Compound	Space group	Method	Tc (μ* = 0.10) [K]	Tc (μ* = 0.16) [K]
SrNiGe3	I4mm	r²SCAN	0.88	0.14
LaMgSi2	I4_1/amd	r²SCAN	0.00	0.00
Hf2PSe2	R-3m	PBEsol with spin–orbit coupling	0.50	0.00
CrB-type yttrium monosilicide	-	r²SCAN	0.00	0.00
Ba2TaO4	I4/mmm	r²SCAN	0.56	0.00
Ti2In2N	R-3m	r²SCAN	5.3	2.1
C15 LaPt2	-	r²SCAN	0.00	0.00
NbTe3	Cmcm	r²SCAN	1.3	0.39
Zr4SiN2	Cmcm	r²SCAN	3.9	1.3
WAl5	P6_322	PBEsol with spin–orbit coupling	0.00	0.00
MgCuSn	F-43m	r²SCAN	0.00	0.00
Lu3SnC	Pm-3m	r²SCAN	0.00	0.00
Zr5C3As2	R-3m	r²SCAN	4.1	1.3
Zr3Si2	P4/mbm	r²SCAN	1.1	0.17
SrLa2Ag3	P4/mmm	r²SCAN	1.5	0.61
Ni2Si	Pnma	r²SCAN	0.16	0.00